Calculated properties

- monoclinic ordered Hf₀.₅Zr₂.₅C₂ (C2/m, No. 12): r2SCAN meta-GGA stiffness coefficient c46 -1.2 GPa
- SrAlSiN3 (P21): HSE06 hybrid DFT calculated lowest direct bandgap 4.75 eV, calculated fundamental gap including spin–orbit effects 4.60 eV